Calculated properties

crystal & case & functional & remark & standard deviation over sites at the top of the valence band of the formation energy (charge +2) [eV] \\
\hline
+2 charge state of the peroxide created when holes self-trap in an amorphous InGaZnO₄ model cooled at 3 K/ps & Fermi level at the conduction band minimum, against the perfect film & DD-PBE0 & a learned potential made the glass; not checked against measurements, and a related check on crystals missed & 0.33 \\